First-principles data

Task: estimate the r2SCAN result for the Co-Rh-Zn compound CoRh2Zn (space group P4/mmm).
Answer: mean atomic volume 13.2 A^3/atom